First-principles data

- Li2Mg2S3 (R-3m), gap: HSE06, wavelength: 589, thickness: 500: an independent-particle absorption spectrum (r2SCAN, shifted to HSE06's gap) theoretical offset of the absorption edge above E_g 0.27 eV, index of refraction at 589 nm 2.21, Δn(589 nm) 0.004
- IrBaCsH6 (#186): r2SCAN volume per atom 15.3 Å³ per atom
- Sn2Pb3Ba (#164), wavelength: 689, thickness: 10: r2SCAN CIELAB b* -1, chroma √(a*² + b*²) 1, solar absorptance of a flat surface 30 %, luminous transmittance in daylight (10 nm film) 17 %, width of the hyperbolic energy window 0.00 eV, ΔR between polarizations at 689 nm 21 points
- As2Te2IBr (#156): r2SCAN+rVV10 (remark: without LO-TO splitting) highest Γ-point phonon frequency 232 cm-1
- Cr6InTl3Rb2O24 (#147): r2SCAN+rVV10 volume per atom 15.4 Å³ per atom
- InPb3S3Br (#160): r2SCAN+rVV10 ΔH_f -0.66 eV per atom
- CuScTe2 (P3m1): HSE06 theoretical E_g 0.88 eV
- Nb2Sn3CdBa6O18 (#87): HSE06 theoretical smallest direct band-gap energy E_g,dir 3.16 eV, theoretical band gap with SOC 3.16 eV
- AuBa2O3 (#12): r2SCAN volume per atom 18.8 Å³ per atom
- Ga2PbSiS6 (#1): HSE06 theoretical E_g 3.26 eV
- CsMgBr3 (P63/mmc): LDA volume per atom 29.6 Å³ per atom
- InMgCa (#62): r2SCAN width of the hyperbolic energy window 0.00 eV, chroma √(a*² + b*²) 4, L* colour parameter 83, CIELAB a* 2, CIELAB b* 3, lowest principal plasma energy 3.23 eV
- CsB3O5 (P41212): r2SCAN theoretical E_g 4.89 eV; vs experiment: CsB3O5 (P212121): optical gap 7.42 eV (absorption edge)
- SnCdYb (#189): r2SCAN magnetization M 0.00 μ_B/atom
- cubic perovskite NbBaO3: r2SCAN lowest principal plasma energy 4.67 eV, solar absorptance of a flat surface 38 %, luminous transmittance in daylight (200 nm film) 45 %
- PtAlSi (F-43m): r2SCAN magnetization M 0.00 μ_B/atom
- AlCu2 (#189): r2SCAN volume per atom 12.5 Å³ per atom
- AgKO (#139): the Bethe-Salpeter equation (on r2SCAN's bands) lowest singlet exciton binding energy from the Bethe–Salpeter equation 0.790 eV, energy of the first bright exciton relative to the lowest singlet exciton 331 meV, total oscillator strength of the first bright excitonic transition 0.43 per nm³, polarization-maximized oscillator strength of the lowest bright excitonic transition 0.6 per nm³, exciton singlet–triplet splitting 231.7 meV
- Al2InLa3H18 (#147): r2SCAN ΔH_f -0.34 eV per atom
- K3SbBr6 (#148): r2SCAN+rVV10 ¹²¹Sb quadrupole coupling constant 0.13 mm/s
- HAsO2 (P21/c): r2SCAN+D4 ΔH_f -1.17 eV per atom
- BaCrS2Br (P4/mmm): r2SCAN+rVV10 volume per atom 23.2 Å³ per atom
- HfAsI (#59): r2SCAN+D4 volume per atom 30.4 Å³ per atom
- AlGaI2Br2 (#42): r2SCAN+D4 volume per atom 37.5 Å³ per atom
- Ag2FeGaS4 (I-4): r2SCAN+rVV10, averaged at 300 K average effective mass of holes 3.68 m₀
- AlTcSi (#12): r2SCAN+rVV10 DOS effective mass of electrons m_de 1.09 m₀, smallest principal value of the conduction-band effective mass tensor 0.42 m₀, maximum directional electron effective mass 1.52 m₀, energy separation to the next conduction band at the CBM 1.32 eV, density of states effective mass of holes m_dh 1.28 m₀, lowest hole effective mass in any crystal direction 0.33 m₀
- TlF (thallium(I) fluoride) (#198): the Bethe-Salpeter equation (on r2SCAN's bands) lowest singlet exciton binding energy from the Bethe–Salpeter equation 0.359 eV, energy of the first bright exciton relative to the lowest singlet exciton 36 meV, total oscillator strength of the first bright excitonic transition 6.49 per nm³
- LiAlI4 (lithium tetraiodoaluminate) (#82): LDA, for one domain at 0 K absolute value of the piezoelectric charge constant d_33 along the c axis 0.0 pC/N
- Heusler ScPd2In (Fm-3m): r2SCAN r2SCAN resistivity of a square wire of width 8 nm at 300 K 26.1 μΩ·cm
- Hf3O4F4 (#65): HSE06 (remark: without LO-TO splitting) highest Γ-point phonon frequency 860 cm-1
- NaGaS2 (C2/c): r2SCAN magnetization M 0.00 μ_B/atom
- SnSi4 (#62), temperature: 300: self-consistent phonons (a learned potential corrected by r2SCAN+rVV10, on DFT's structure as the potential relaxed it when warm) SCPH lowest static phonon frequency of the superlattice at 300 K with an interatomic potential corrected to the r2SCAN level 28 cm-1, SCPH static frequency of the lowest cell-doubling phonon at 300 K with an r2SCAN-corrected MLIP 28 cm-1, static SCPH frequency of the lowest zone-center optical mode at 300 K using an r2SCAN-corrected MLIP 48 cm-1, anharmonicity score σ^A at 300 K from SCPH using an r2SCAN+rVV10-corrected MLIP 0.16, volume at 300 K from SCPH with an r2SCAN-corrected machine-learned potential 22.68 Å³ per atom, vibrational free energy at 300 K from SCPH with an r2SCAN-corrected potential 18.4 meV atom⁻¹